Simulation summary

We ran r2SCAN on HSE06 geometries on Sn on Ga's site next to a vacancy of Ga in zinc-blende GaAs [F-43m] (charge -1, spin 1/2, about C1 symmetry, nucleus: As with 3 Ga at 2.45 to 2.46 Å, with the most spin) (remark: probably depends on the cell's size; sensitive to the k-mesh; the isotropic part lacks core polarization; in a test radical the isotropic part was over 25% off the all-electron value) and found that its ⁷⁵As isotropic hyperfine coupling constant a$_{iso}$ is 342 MHz and its ⁷⁵As dipolar hyperfine coupling A$_{dip}$ (A∥ = A$_{iso}$ + 2A_dip) is 133 MHz.